BaEuAsI [R3m] was studied in r²SCAN+rVV10, where its site moments (Eu) equals 6.85 μB and its site moments (As) equals -0.06 μB. Within DFT (r2SCAN), Mn7Fe [Fm-3m] is found to have a site moments (Fe) of 2.41 μB. Ca2Pt2O7 [Fd-3m] was studied in DFT (r2SCAN), where its site moments (Pt) equals 0.30 μB. Within DFT (r2SCAN), Ba2CaCuGa2F14 [C2/c] is found to have a site moments (Cu) of 0.78 μB. Ti2Ni9Pt [P4/mmm] was studied in DFT (r2SCAN), where its site moments (Ti) equals -0.08 μB and its site moments (Pt) equals 0.17 μB. Within DFT (r2SCAN), Ba5Mg4Ga4 [I4/m] is found to have a site moments (Ga) of 0.10 μB. HfMnAu4 [C2/m] was studied in DFT (r2SCAN), where its site moments (Mn) equals 4.29 μB. Within r²SCAN+rVV10, AgNpBr6 [C2/m] is found to have a site moments (Ag) of -0.26 μB and a site moments (Np) of 2.86 μB. Within DFT (r2SCAN), Zr2Fe5B4 [Fmmm] is found to have a site moments (Zr) of -0.15 μB. Within DFT (r2SCAN), VMo2Cr [F-43m] is found to have a site moments (V) of -1.05 μB and a site moments (Cr) of 1.72 μB. Within r²SCAN+U+rVV10, NaCrCl4 [C2/c] is found to have a site moments (Cr) of 2.71 μB. Na3Mn3VSe8 [R-3m] was studied in DFT (r2SCAN), where its site moments (Mn) equals 3.83 μB and its site moments (V) equals 1.75 μB. Fe2Ni8Ir [C2/m] was studied in DFT (r2SCAN), where its site moments (Fe) equals 3.12 μB and its site moments (Ir) equals 0.60 μB. Fr2FeCl6 [Fm-3m] was studied in r²SCAN+U+rVV10, where its site moments (Fe) equals 3.78 μB. Within DFT (r2SCAN), SrCeZn4 [Imm2] is found to have a site moments (Ce) of 1.03 μB. Within r²SCAN+rVV10, NiAu2(CN)8·8H2O [P-1] is found to have a site moments (Ni) of 1.69 μB. La3Ni6Rh2Pt [R-3m] was studied in DFT (r2SCAN), where its site moments (Ni) equals 0.35 μB and its site moments (Rh) equals 0.46 μB. V12CrGa3 [Pmmm] was studied in DFT (r2SCAN), where its site moments (Cr) equals -1.74 μB. Within DFT (r2SCAN), NaYbP2S6 [P-1] is found to have a site moments (Yb) of 0.68 μB. Y4CoAu3 [P4/mmm] was studied in DFT (r2SCAN), where its site moments (Co) equals 1.62 μB. CrFe5Co6 [Immm] was studied in DFT (r2SCAN), where its site moments (Cr) equals 2.36 μB. Within DFT (r2SCAN), ZrCo4Si2 [P42/mnm] is found to have a site moments (Zr) of 0.05 μB and a site moments (Co) of 1.55 μB. Within DFT (r2SCAN), ScHfCo2 [Fm-3m] is found to have a site moments (Sc) of -0.27 μB, a site moments (Hf) of -0.28 μB and a site moments (Co) of 1.23 μB. Within DFT (r2SCAN), CeOs2Si2 [I4/mmm] is found to have a site moments (Ce) of 0.80 μB. Within DFT (r2SCAN), Fe3Co [C2/m] is found to have a site moments (Co) of 1.99 μB. Within DFT (r2SCAN), CoNi2CuN [P4/mmm] is found to have a site moments (Co) of 1.61 μB, a site moments (Ni) of 0.28 μB and a site moments (N) of 0.09 μB. Within DFT (r2SCAN), RhCu [R-3m] is found to have a site moments (Rh) of 0.33 μB and a site moments (Cu) of 0.06 μB. FeRh2Zn [P4/mmm] was studied in DFT (r2SCAN), where its site moments (Fe) equals 3.43 μB, its site moments (Rh) equals 0.69 μB and its site moments (Zn) equals -0.03 μB. CsK2MnCl6 [P21/c] was studied in r²SCAN+U+rVV10, where its site moments (Mn) equals 3.79 μB. Within DFT (r2SCAN), Y4Zr [I4/m] is found to have a site moments (Zr) of -0.20 μB. Within DFT (r2SCAN), VNi2Rh6 [C2/m] is found to have a site moments (V) of -0.43 μB and a site moments (Ni) of 0.63 μB. ScCo2Ni4 [I4/mmm] was studied in DFT (r2SCAN), where its site moments (Sc) equals -0.16 μB, its site moments (Co) equals 1.98 μB and its site moments (Ni) equals 0.54 μB.